Simulation summary

With r2SCAN+rVV10, we obtain for a CuInP2S6-type monolayer of CuInP2Se6 (+1% equibiaxial strain, geometry optimization from a polar initial guess, dipole moment upward) (remark: not checked against measurements) a min. In-Se bond length (In CN 6) of 2.72 Å, a maximum In–Se bond length for In with coordination number 6 of 2.87 Å and a Cu-Se distance for Cu with 3 neighbors of 2.35 Å.